Simulation summary

Zr3HfSe8 (R-3m) by PBEsol -> theoretical band gap Eg 0.00 eV
TbCo2Ni3 (#65), ε_biax = -1% in the (100) plane by PBEsol -> density of states N(E) averaged over approximately EF ± 0.2 eV 1.773 states/eV per atom, DOS spin polarization near EF -69.28 %, maximum site-projected spin moment 5.779 μB, strain energy 2.150 meV atom⁻¹, ⟨σ∥⟩ (tension positive) -2.823 GPa
double perovskite Ba2YTaO6 (#225), under uniaxial strain of +2% in the [110] direction by PBE (remark: without LO-TO splitting) -> highest Γ-point phonon frequency 785 cm^-1
Cd2HfTiO6 (#146), ε_biax = +1% in the (0001) plane by PBEsol -> volume 12.0 Å³ per atom
NbMoPt4Si6 (#6), under uniaxial strain of -1.5% in the [010] direction by PBEsol -> volume 14.7 Å³ per atom
MgP2W2O10 (P1) by PBE -> density of states N(E) averaged over approximately EF ± 0.4 eV 0.533 states/eV per atom
Na2S (#62) by PBE (remark: doubtful: it includes the strain energy of another functional's geometry) -> E − E(Fm-3m) 38.26 meV atom⁻¹
HfSnSi2O8 (#143), at 4 GPa by LAK -> conduction-band effective mass 0.72 m0
CuSbTe2 (R3m), at 2 GPa by PBE -> volume 30.9 Å³ per atom
W3Ag (#65) by revPBE -> density of states N(E) averaged over approximately EF ± 0.2 eV 0.608 states/eV per atom, mean Fermi velocity ⟨vF⟩ 5.383 10⁵ m/s
PbBi2Te4, 2D form by WC -> IP 5.44 eV
Fe3GaN (#221) by PBE -> density of states N(E) averaged over approximately EF ± 0.2 eV 0.574 states/eV per atom, DOS spin polarization near EF -22.90 %, maximum site-projected spin moment 1.928 μB